Simulation summary

With transition-state theory on r2SCAN+rVV10, we obtain for the reaction Sb(CH3)3(g) → Sb(CH3)2* + CH3* (dissociative adsorption; Sb(CH3)2 goes to the Sb atom and CH3 to the Ga atom) at two bonded surface atoms (bare Ga and bare Sb) on bare GaSb(110) surface (1.58 nm² surface cell) (remark: this method missed its lab check on barriers; a higher saddle may lie on the way) a decadic logarithm of the rate per available site in 1/s, from the gas phase over the barrier, at 1 Torr and 400 °C of -5.5, a decadic logarithm of the rate per available site in 1/s, from the gas phase over the barrier, at 1 Torr and 550 °C of -4.2, a decadic logarithm of the rate per available site in 1/s, from the gas phase over the barrier, at 1 Torr and 700 °C of -3.3, a log₁₀ of the first-order rate constant for reaction from the adsorbed state, in s⁻¹, at 400 °C of -0.6, a log₁₀ of the first-order rate constant for reaction from the adsorbed state, in s⁻¹, at 550 °C of 1.9 and a log₁₀ of the first-order rate constant for reaction from the adsorbed state, in s⁻¹, at 700 °C of 3.7.
Calculations on an extra O atom in amorphous WSi2 (in one cell, at the most stable site, with nearby atoms Si 1.68, Si 1.71, W 2.29 Å away, without zero-point energy) with r2SCAN (remark: not checked against measurements; the glass itself settled at a site, which makes this unsure; a learned potential made the glass) yield a solution energy per atom at the most stable site relative to triplet O$_{2}$ gas of -2.78 eV.
Calculations on the recoil ejection of Cl from the surface of amorphous HfO2 with 6.7 OH per nm², then modified (OH replaced by Cl: 1.7 per nm²) (kick along the outward normal to the Cl atom, which has 2 Cl-Hf bonds to the surface and lies 2.32 Å below the highest atom, 1.19 nm² cell at 0 K, one trajectory after a recoil of 6.859 eV) with r2SCAN molecular dynamics (remark: a learned potential made the glass) yield a ΔE$_{pot}$(t = 8.74 fs) of 0.45 eV, a ΔE$_{pot}$(t = 17.74 fs) of 1.17 eV, a ΔE$_{pot}$(t = 26.74 fs) of 1.81 eV, a ΔE$_{pot}$(t = 37.24 fs) of 2.44 eV, a ΔE$_{pot}$(t = 47.74 fs) of 2.97 eV and a ΔE$_{pot}$(t = 59.74 fs) of 3.47 eV.
With r2SCAN on r2SCAN+rVV10 geometries, we obtain for a C atom (bonded to 2 C and Co, and to Cu of the surface) of intact adsorbed dicobalt hexacarbonyl tert-butylacetylene on clean Cu(111) (surface concentration Γ = 0.67 nm⁻²) (remark: partly dissociated, with a bond stretched by over 18%) a net Bader charge of the carbon atom in the ground state of -0.25 e, a net Bader charge of the core-ionized carbon atom, core-hole charge included of -1.08 e and a number of electrons gained by the adsorbate on core-hole formation from Bader analysis, which overestimates the charge transfer of 0.97.
Calculations on In on Ga's site next to Mn on Ga's site in wurtzite GaN (P63mc) (charge -1, spin 5/2, about Cs symmetry, nucleus: Mn with 4 N at 2.06 to 2.07 Å, part of the defect and with the most spin) with r2SCAN on HSE06 geometries (remark: transition-metal guests' couplings missed their lab check; the orbital term is left out, and may be large) yield an isotropic part of the manganese-55 hyperfine interaction of -73.9 MHz and a ⁵⁵Mn dipolar HFC constant (A∥ − A$_{iso}$)/2 of 0.24 MHz.
Calculations on an H atom (neighbours Zn at 1.57 Å (which has 3 O), Zn at 1.80 Å (3 O); nearest O at 2.19 and 2.84 Å) at an O vacancy holding one H (charge 0; as H on metal; the missing O was bonded to 2 In and 1 Zn; nearest metals In at 1.9 Å, In at 2.1 Å, Zn at 2.1 Å, Ga at 3.3 Å and Zn at 3.4 Å) in amorphous InGaZnO4 (cooled at 3 K/ps) with HSE06 on r2SCAN geometries (remark: not checked against measurements; a learned potential made the glass; it may ionize in a larger cell; this form is never the stable one in HSE06) yield a ¹H isotropic hyperfine coupling constant of 69.3 MHz, a weakest principal hyperfine coupling to the hydrogen-1 nucleus of 64.6 MHz, a second-strongest principal hyperfine coupling to the hydrogen-1 nucleus of 65.2 MHz and a largest-magnitude principal value of the ¹H hyperfine tensor of 78.3 MHz.
Calculations on acac loss from adsorbed Ru(acac)2(CO)$_{2}$, giving Ru(acac)(CO)$_{2}$* and acac*, over Ru(0001) at a precoverage of 5.0 CH$_{3}$ per nm² (1.59 nm² cell, acac: acetylacetonate) with RPBE//rev-vdW-DF2 (remark: the reactant is unbound in this method, so this means little) yield a barrier height from the adsorbed reactant to the transition state of 1.20 eV.
With r2SCAN + Kubo-Greenwood on PBEsol geometries, we obtain for amorphous Ir$_{35}$Ta$_{65}$ (a-Ir$_{35}$Ta$_{65}$) (melt-quenched, frozen ions) (remark: this method missed its lab check on glasses; not fully relaxed; a learned potential made the glass) a residual dc resistivity of 161 micro-ohm cm.